DFT results

Within r²SCAN+rVV10, Cu₂SbBr₆ (C2/m) is found to have a nearest-neighbour Cu–Br distance of 2.36 Å and a nearest-neighbour Sb–Br distance of 2.80 Å.